When Mg₅ZnO₆ (space group C2/m, #12) is calculated with DFT-PBE (remark: doubtful), the hole conductivity effective mass (directional harmonic mean) is 1.562 m₀.
We ran DFT-PBEsol on Ge₂AlTaO₆ (space group Fm3̄m, #225) (remark: doubtful) and found that its hole conductivity effective mass (directional harmonic mean) is 0.415 m₀.
We ran DFT-PBEsol on ordered Hf₀.₂₅Zr₀.₇₅O₂ (space group P4̄m2, #115) (+2.4% uniaxial deformation along [110], cell otherwise fixed) (remark: doubtful) and found that its hole conductivity effective mass (directional harmonic mean) is 1.393 m₀.
We ran DFT-r2SCAN on Pb₂HfZrO₆ (space group P4/mmm, #123) (in the Pb₂HfTiO₆ lattice) and found that its hole conductivity effective mass (directional harmonic mean) is 0.447 m₀.
We ran DFT-r2SCAN on a two-dimensional structure of ordered SnS₀.₅Se₁.₅ (remark: doubtful) and found that its hole conductivity effective mass (directional harmonic mean) is 0.435 m₀.
When chalcopyrite zinc silicon diarsenide is calculated with PBE+D2, the hole conductivity effective mass (directional harmonic mean) is 0.130 m₀.
We ran PBEsol+U on HfSi₃O₈ (space group C2, #5) (remark: doubtful) and found that its hole conductivity effective mass (directional harmonic mean) is 2.101 m₀.
We ran PBE+D3(BJ) on AuBr (space group P42/ncm) and found that its hole conductivity effective mass (directional harmonic mean) is 0.691 m₀.
We ran DFT-r2SCAN on Pb3Ti2SnO9 (space group Cm) and found that its hole conductivity effective mass (directional harmonic mean) is 0.666 m₀.
We ran DFT-PBE on BaAg₂ZrTe₄ (space group Cmm2, #35) (-0.5% uniaxial deformation along [010]) and found that its hole conductivity effective mass (directional harmonic mean) is 0.565 m₀, its energy difference ΔE with respect to the unstrained lattice is 0.193 meV/atom and its uniaxial tensile stress (negative in compression) is -0.285 GPa.
We ran revPBE on Tl₉Sb₂AsS₉ (space group P3m1, #156) ((112̄0) in-plane biaxial strain of +3%, no out-of-plane cell relaxation) (remark: doubtful) and found that its hole conductivity effective mass (directional harmonic mean) is 1.501 m₀.
We ran DFT-PBEsol on cubic zirconium(IV) oxide (space group Fm3̄m, #225) and found that its hole conductivity effective mass (directional harmonic mean) is 0.698 m₀, its Voigt–Reuss–Hill shear modulus is 110.3 GPa, its VRH-averaged elastic modulus E is 289.1 GPa, its C11 is 548.8 GPa and its C44 is 66.52 GPa. When ZrO2 (Fm-3m) is measured, the Young's modulus is 210 GPa (cubic), the C11 is 410 GPa (cubic, single crystal) and the C44 is 60 GPa (cubic, single crystal, Y2O3-stabilised, 4-20 wt% Y2O3). When ZrO2 (monoclinic, P21/c) is measured, the shear modulus is 96 GPa (polycrystal, 298 K).